Task: estimate the r²SCAN result for AgHg2SbI2 (I-42d).
Answer: cell volume per atom 37 A^3/atom

Task: estimate the r2SCAN+rVV10 result for Li2Ti3ZnBi3 (P6_3/mcm).
Answer: maximum local magnetic moment 0.68 Bohr magnetons, magnetization 0.00 T, spin polarization ratio at the Fermi energy (absolute value) 0.0 % and min(E_non-FM) − EFM -19 meV per magnetic atom

Q: What does GGA-PBEsol give for Ti2MoH2 (I4/mmm)?
A: The logarithmic average phonon frequency ω_log is 20.8 meV, the defect-free London length λL is 51 nm, the ξ_clean is 72 nm, the superconducting gap variation over the Fermi surface is 44 % and the λ × mean-squared phonon energy is 1156 meV².

Q: What does r²SCAN give for PtGe2 (Pnnm)?
A: The total solar absorptance of a smooth, flat surface is 50 %, the plasmonic figure of merit −ε′/ε″ at 633 nm is 0.00, the spectral reflectance at 633 nm is 41 %, the visible light transmittance of a film 10 nm thick is 28 %, the reflectance contrast between polarisations at 633 nm is 11 points and the principal plasma energy ratio ħω_p,mid/ħω_p,max is 0.75.

Q: What does isotropic Eliashberg theory in PBEsol give for HfPd5 (P-62m)?
A: The isotropic Migdal–Eliashberg critical temperature is 0.0 K.

Task: estimate the r²SCAN result for CaGa2SiO6 (C2).
Answer: magnetization M 0.0 μB/atom

Task: estimate the r²SCAN result for Li2ZnAl (Fm-3m).
Answer: cell volume per atom 15 A^3/atom

Q: What does r²SCAN give for MoSe2O7 (P1)?
A: The ε_inf is 4.21.